Crystal & Case & Theory & Remark & Lower-bound log₁₀ uptake-rate ratio, oxidised Mo/SiO2, at 150 °C & Upper estimate of the log10 relative uptake rate, surface-oxidized Mo versus SiO2, at 150 °C \\
\hline
amorphous MoO3 (a proxy for native Mo oxide) versus amorphous SiO2 at OH coverages of 4.1 and 4.1 nm⁻² respectively & initial uptake of tricarbonyl(trimethylenemethane)ruthenium after the inhibitor acetic acid (100 Pa; a layer with a one-molecule gap in each cell wherever it stays), precursor partial pressure 10 Pa & transition-state theory on rev-vdW-DF2//r2SCAN+rVV10 (no better than guessing on published processes) & this method missed its lab check on sticking probabilities; first steps on ideal surfaces, not a film's selectivity; one patch of a glass that a learned potential made; the limits are for a further step that takes 1 s or no time; the reference surface relaxed to a lower form; the slab has a lower form; this approach missed its lab check on selectivity; uptake on oxidised Mo is rough & 1.4 & 4.8 \\